Calculated properties

Q: What does r²SCAN molecular dynamics give for one impact of a neutral 50 eV Ar atom on clean Si(100) surface with the p(2×2) buckled-dimer reconstruction (incident at 55° from the normal, on a line that passes 1.52 Å from Si 0.7 Å below the top and 1.34 Å from Si 1.4 Å below the top, slab at 0 K, depths below the host's highest atom, negative above it) (remark: one trajectory, not a mean)?
A: The depth of the projectile at t = 290.8 fs is -3.38 Å.